Simulation summary

According to transition-state theory on RPBE, a lone Co adatom on the Cu-alloyed Al(111) surface, with Cu in 25% of top-layer sites (remark: not checked against measurements; the adatom is metastable, as it's lower once it enters or rearranges the surface; functionals disagree on its spin; the added element's arrangement is assumed; the prefactor is assumed, and may be tenfold off) has a rate per path of exchange with a surface atom (25 °C) of 1.9e+08 s⁻¹, a rate per path of exchange with a surface atom (100 °C) of 1.9e+09 s⁻¹, a rate per path of exchange with a surface atom (250 °C) of 2.9e+10 s⁻¹ and a rate per path of exchange with a surface atom (400 °C) of 1.4e+11 s⁻¹. According to transition-state theory on r²SCAN+rVV10, a lone W adatom on the Pt-alloyed Cu(111) surface, with Pt in 25% of top-layer sites (remark: not checked against measurements; the adatom is metastable, as it's lower once it enters or rearranges the surface; the added element's arrangement is assumed; the prefactor is assumed, and may be tenfold off) has a rate per path of exchange with a surface atom (25 °C) of 0.00015 s⁻¹, a rate per path of exchange with a surface atom (100 °C) of 0.24 s⁻¹, a rate per path of exchange with a surface atom (250 °C) of 1100 s⁻¹ and a rate per path of exchange with a surface atom (400 °C) of 120000 s⁻¹.